Computed values

Calculations on a surface O atom (bonded to 4 La; 1.1 Å below the adsorbate-free surface's top heavy atom) beside reacted SiH2I2 (split into H2ISi (on La and O) and I (on La)) on bare h-La2O3(0001) (adsorbed at an areal density of 0.83/nm²) with PBEsol ΔSCF on r²SCAN+rVV10 geometries (remark: its lab check passed, but had no case like this; the substrate's O line converged slowly; other products may be lower; a little less sure, as it converged slowly) yield an O 1s BE shift from the substrate signal of -0.29 eV.
With HSE06 hybrid DFT, we obtain for a Br substitutional on O in monoclinic HfO2 (charge +2, spin 1/2, on the O site with 3 Hf at a mean 2.08 Å, about C1 symmetry, nucleus: Hf with 7 O at 2.06 to 2.31 Å and 1 Br at 2.86 Å, 2.17 Å from the atom with the most spin) (remark: this charge is never the stable one; the isotropic part lacks core polarization) a ¹⁷⁷Hf principal hyperfine coupling constant (smallest in magnitude) of -11.1 MHz, a principal component of A(¹⁷⁷Hf) with the second-largest magnitude of -11.8 MHz and a ¹⁷⁷Hf A-tensor eigenvalue of largest magnitude of -12.9 MHz.